First-principles data

When WSSe (S-W-Se upward) sliding atop WSSe (Se-W-S upward) from AbA BcB to AbA CaC stacking (biaxial strain of +4%, stacking sequence read from the bottom up, capital letters denote anions) is calculated with rev-vdW-DF2 (remark: the same calculation in r2SCAN+rVV10 missed its lab check; sensitive to the choice of valence shells), the width of a shear domain wall in the Frenkel–Kontorova model is 3.51 nm.